ordered Ge<sub>0.4</sub>Si<sub>0.6</sub> [C2/m, #12], (001)-plane biaxial strain: -2% | r²SCAN | length of lattice vector a: 12.69 angstrom | b: 3.833 angstrom | lattice parameter c: 9.572 angstrom | calculated density: 3.722 g/cc | mean distance to the closest neighbouring atom: 2.350 angstrom | smallest first-neighbour distance of silicon: 2.323 angstrom
Cs2KMnF6 [I4/mmm] | PBE+U | length of lattice vector a: 6.419 angstrom | lattice parameter c: 9.498 angstrom [experimental value: a = 6.317, c = 9.265 Å (tetragonal distorted elpasolite)]